| formula | space group | case | functional | result |
|---|---|---|---|---|
| Co3CuN | Pm-3m | neutral Vac_N center, relative to the pure elements, supercell of 35 atoms | r2SCAN meta-GGA | formation energy 0.92 eV |
| YScTa2Ir4Sb3P | Pm | - | DFT (PBEsol) | harmonic mean of the directional hole effective masses 0.874 m_e; formation energy referenced to the Pm phases of YScTa2Ir4Sb4 and YScTa2Ir4P4 31.65 meV/atom |